Computed values

PBEsol on HSE06 geometries predicts that the Al-O pair (Al_Y–Oᵢ) in cubic Y₂O₃ [Ia-3, cubic] (charge +1, spin 1/2, on the Y site with 6 O at a mean 2.28 Å, about C1 symmetry, nucleus: Y with 6 O at 2.22 to 2.36 Å, 2.32 Å from the atom with the most spin) (remark: this charge is never the stable one; the isotropic part lacks core polarization) has an isotropic ⁸⁹Y hyperfine coupling a of 4.15 MHz and an axial ⁸⁹Y hyperfine coupling b (A∥ = a + 2b) of 0.08 MHz.